Computed values

Within r2SCAN on HSE06 geometries, a Si dopant on a N site in AlN (charge +2, spin 3/2, about C3v symmetry, nucleus: N with 4 Al at 1.86 to 1.91 Å, 2.94 Å from the atom with the most spin, mean of 3 alike) is found to have an e²Qq/h (¹⁴N) of -0.32 MHz and an atomic spin population (Voronoi partitioning) of 0.111 electrons.